DFT results

formula, case, theory, remark, result
"supported Ag_4 cluster on NH₂- and NH-covered β-Si₃N₄(101̄0) (4.5 and 4.5 per nm², respectively)", "lowest-energy structure found, unreacted with the surface", r2SCAN+rVV10, this method missed its lab check; may include a change of the surface itself, dissociation energy for loss of one atom as an isolated adatom 1.76 eV
HF-containing peracetic acid (aq) oxidation of the Ge-Si bond of GeH(SiH₃)₂-SiH₃ (SiGe cluster model), "3 extra explicit H2O, preassociated etchant at 1 mol/L, concerted oxidation", B3LYP-D4/C-PCM, this method missed its lab check; ωB97M-V's barriers for Ge and SiGe are far above those from measured etch rates, G(top) − G(bottom) at 25 °C for the two points that set the ωB97M-V barrier 106.9 kJ/mol